N2H4* dissociation to NH2NH* and H* on the PhEt-covered Mo(110) surface (1.7 PhEt/nm²), 1.75 nm² cell, PhEt: ethylbenzene; harmonic transition-state theory on rev-vdW-DF2 (remark: this method missed its lab check on clean surfaces' barriers; the search may have missed a lower arrangement of the layer; any barrier to entering the layer is left out); log10 of the reactive sticking probability at 300 °C, assuming no blocking by the layer 0.0
the reaction RuO3* → RuO2* + O* on Ru(0001) precovered with 5.9 N per nm², 1.02 nm² cell; harmonic transition-state theory on r2SCAN+rVV10//rev-vdW-DF2 (remark: the same calculation in rev-vdW-DF2 missed its lab check on clean surfaces' barriers; any barrier to entering the layer is left out); log10 of the reactive sticking probability at 300 °C, assuming no blocking by the layer 0.0
reaction Rh(acac)(CO)2* → Rh(CO)2* + acac* on Rh(111) precovered with 10.2 O per nm², 1.57 nm² cell, acac: acetylacetonate; harmonic transition-state theory on optB88-vdW//rev-vdW-DF2 (remark: the same calculation in rev-vdW-DF2 missed its lab check on clean surfaces' barriers; a lower path may have been missed; any barrier to entering the layer is left out; may be too fast, as any rise to the separated fragments isn't counted); log10 of the reactive sticking probability at 300 °C, assuming no blocking by the layer -0.6
reaction Ir(EtCp)(cod)* → Ir(cyclo[CCH2CH2CHCHCH2CH2CH])(EtCp)* + H* on Ir(111) precovered with 5.0 O per nm², 1.61 nm² cell, cod: 1,5-cyclooctadiene; harmonic transition-state theory on RPBE//rev-vdW-DF2 (remark: the barrier may be too high, as the path starts above the reactants' lowest state; any barrier to entering the layer is left out; may be too fast, as any rise to the separated fragments isn't counted); log10 of the reactive sticking probability at 300 °C, assuming no blocking by the layer -18.8